Computed values

When an O atom (bonded to 1 In and 3 Zn; 3.54 Å from the defect) at an O vacancy holding one H (charge +1; as H on metal; the missing O was bonded to 2 In and 2 Zn; nearest metals Zn at 2.0 Å, Zn at 2.0 Å, In at 2.2 Å, In at 2.9 Å and Zn at 3.2 Å) in amorphous In-Zn oxide (In:Zn = 1:5) is calculated with DFT (r2SCAN) (remark: such values missed their lab check; a learned potential made the glass; the sign means little, as η is near 1), the nuclear quadrupole coupling constant C_Q of ¹⁷O is -2.27 MHz and the quadrupole asymmetry parameter η is 0.92.
We ran r²SCAN with semicore states on an O atom (bonded to 3 Ga at 1.81 to 2.01 Å) in amorphous InGaO_x (In/Ga = 1/5) (defect-free, quenched sample 8) (remark: such values missed their lab check; a learned potential made the glass) and found that its nuclear quadrupole coupling constant C_Q of ¹⁷O is 5.18 MHz.
We ran DFT (r2SCAN) on an O atom (bonded to 2 Ga and 1 Zn; 3.31 Å from the defect) at an O vacancy (charge +2; the missing O was bonded to 2 Ga and 1 Zn; nearest metals Zn at 2.2 Å, In at 2.5 Å, Ga at 2.7 Å, Ga at 3.0 Å and Zn at 3.2 Å) in amorphous mixed oxide of indium, gallium and zinc in the atomic proportions 2:3:1 (remark: such values missed their lab check; a learned potential made the glass) and found that its nuclear quadrupole coupling constant C_Q of ¹⁷O is 5.72 MHz and its quadrupole asymmetry parameter η is 0.30.
We ran DFT (r2SCAN) on an O atom (bonded to 2 In and 1 Ga; 3.81 Å from the defect) at an O vacancy with one H 2.3 Å away (charge +1; as H on metal; the missing O was bonded to 1 In, 1 Ga and 1 Zn; the metals nearest to the vacant site are In at 2.1 Å, Zn at 2.4 Å, Ga at 3.3 Å, In at 3.5 Å and Zn at 3.7 Å) in low-density a-InGaZnO4 (ρ = 5.24 g/cm³) (remark: such values missed their lab check; a learned potential made the glass; includes a lasting rearrangement of the glass) and found that its nuclear quadrupole coupling constant C_Q of ¹⁷O is 4.45 MHz and its quadrupole asymmetry parameter η is 0.87.
When an O atom (bonded to 2 In and 2 Zn; 3.89 Å from the defect) at interstitial H (charge -1; as H on metal; nearest metals Zn at 1.6 Å, Zn at 1.8 Å, Zn at 3.0 Å, Zn at 3.6 Å and Ga at 3.7 Å) in amorphous mixed oxide of indium, gallium and zinc in the atomic proportions 3:1:2 is calculated with DFT (r2SCAN) (remark: such values missed their lab check; a learned potential made the glass; usually not the lowest form at this charge; includes a lasting rearrangement of the glass; the sign means little, as η is near 1), the nuclear quadrupole coupling constant C_Q of ¹⁷O is -1.68 MHz and the quadrupole asymmetry parameter η is 0.97.
We ran LAK on r²SCAN geometries on an O atom (bonded to 1 In and 3 Zn; 2.47 Å from the defect) at interstitial H (charge +1; as a hydroxyl; nearest metals Zn at 2.4 Å, Zn at 2.4 Å, Zn at 2.5 Å, Zn at 2.7 Å and In at 2.7 Å) in amorphous mixed oxide of indium, gallium and zinc in the atomic proportions 1:1:4 (remark: such values missed their lab check; a learned potential made the glass) and found that its nuclear quadrupole coupling constant C_Q of ¹⁷O is 3.73 MHz.
When an O atom (bonded to 1 In, 2 Ga and 1 Zn; 3.00 Å from the defect) at an O vacancy holding one H (charge -1; as H on metal; the missing O was bonded to 2 In and 1 Ga; nearest metals In at 1.8 Å, In at 1.8 Å, Ga at 2.1 Å, In at 3.1 Å and Ga at 3.2 Å) in amorphous mixed oxide of indium, gallium and zinc in the atomic proportions 4:2:3 is calculated with HSE06 on r²SCAN geometries (remark: such values missed their lab check; a learned potential made the glass; it may ionize in a larger cell; metals trap two of the electrons, and in HSE06 such forms are almost never as stable as charge +1), the nuclear quadrupole coupling constant C_Q of ¹⁷O is -3.68 MHz.
When an O atom (bonded to 3 Ga; 3.40 Å from the defect) at an O vacancy (charge 0; the missing O was bonded to 1 In and 2 Ga; nearest metals Ga at 1.8 Å, In at 1.8 Å, Ga at 2.6 Å, Ga at 3.3 Å and Ga at 3.3 Å) in amorphous mixed oxide of indium, gallium and zinc in the atomic proportions 1:4:1 is calculated with HSE06 on r²SCAN geometries (remark: such values missed their lab check; a learned potential made the glass), the nuclear quadrupole coupling constant C_Q of ¹⁷O is 4.24 MHz.
When an O atom (bonded to 4 In at 2.09 to 2.27 Å) (the higher in coupling of 2 such) in amorphous In2O3 (a-In2O3) (defect-free, quenched sample 7) is calculated with r²SCAN with semicore states (remark: such values missed their lab check; a learned potential made the glass), the nuclear quadrupole coupling constant C_Q of ¹⁷O is 4.29 MHz.
When an O atom (bonded to 2 Ga and 1 Zn; 3.81 Å from the defect) at an O vacancy holding one H (charge +1; as H on metal; the missing O was bonded to 1 In and 2 Zn; nearest metals Zn at 1.9 Å, Zn at 1.9 Å, In at 2.8 Å, Ga at 3.2 Å and Ga at 3.4 Å) in amorphous In-Ga-Zn oxide (In:Ga:Zn = 1:1:2) is calculated with LAK on r²SCAN geometries (remark: such values missed their lab check; a learned potential made the glass), the nuclear quadrupole coupling constant C_Q of ¹⁷O is 5.19 MHz.
When an O atom (bonded to 4 In at 2.08 to 2.32 Å) in amorphous InGaO_x (In/Ga = 2/1) (defect-free, quenched sample 3) is calculated with r²SCAN with semicore states (remark: such values missed their lab check; a learned potential made the glass), the nuclear quadrupole coupling constant C_Q of ¹⁷O is -0.63 MHz.
When an O atom (bonded to 4 In; 3.93 Å from the defect) at interstitial H (charge +1; as a hydroxyl; nearest metals Zn at 2.3 Å, Zn at 2.4 Å, In at 2.7 Å, Zn at 2.9 Å and In at 2.9 Å) in amorphous InZnO_x (In/Zn = 2/1) is calculated with LAK on r²SCAN geometries (remark: such values missed their lab check; a learned potential made the glass), the nuclear quadrupole coupling constant C_Q of ¹⁷O is -2.30 MHz.
When an O atom (bonded to 3 In and 1 Zn; 3.51 Å from the defect) at interstitial H (charge +1; as a hydroxyl; nearest metals In at 2.5 Å, In at 2.6 Å, In at 2.7 Å, Ga at 2.7 Å and Zn at 3.0 Å) in amorphous mixed oxide of indium, gallium and zinc in the atomic proportions 5:1:6 is calculated with HSE06 on r²SCAN geometries (remark: such values missed their lab check; a learned potential made the glass), the nuclear quadrupole coupling constant C_Q of ¹⁷O is 3.99 MHz.
We ran HSE06 on r²SCAN geometries on an O atom (bonded to 1 In and 2 Ga; 2.35 Å from the defect) at an O vacancy (charge +2; the missing O was bonded to 1 In and 2 Ga; nearest metals Ga at 2.4 Å, In at 2.5 Å, Ga at 2.5 Å, Zn at 2.9 Å and Zn at 3.3 Å) in amorphous mixed oxide of indium, gallium and zinc in the atomic proportions 1:3:2 (remark: such values missed their lab check; a learned potential made the glass) and found that its nuclear quadrupole coupling constant C_Q of ¹⁷O is 5.83 MHz.
When an O atom (bonded to 1 In, 1 Ga and 1 Zn; 2.82 Å from the defect) at an O vacancy holding two H (charge +2; as one H on metal and a hydroxyl; the missing O was bonded to 4 Zn; nearest metals Zn at 1.8 Å, Zn at 2.1 Å, Zn at 2.7 Å, Zn at 2.9 Å and Ga at 3.5 Å) in amorphous mixed oxide of indium, gallium and zinc in the atomic proportions 1:3:6 is calculated with DFT (r2SCAN) (remark: such values missed their lab check; a learned potential made the glass), the nuclear quadrupole coupling constant C_Q of ¹⁷O is 5.06 MHz and the quadrupole asymmetry parameter η is 0.12.
When an O atom (bonded to 1 In and 3 Zn; 3.36 Å from the defect) at an O vacancy holding one H (charge +1; as H on metal; the missing O was bonded to 1 In and 2 Zn; nearest metals Zn at 1.8 Å, In at 2.0 Å, Zn at 2.6 Å, Zn at 3.4 Å and Zn at 3.4 Å) in amorphous In-Ga-Zn oxide (In:Ga:Zn = 2:1:3) is calculated with DFT (r2SCAN) (remark: such values missed their lab check; a learned potential made the glass), the nuclear quadrupole coupling constant C_Q of ¹⁷O is 2.70 MHz and the quadrupole asymmetry parameter η is 0.30.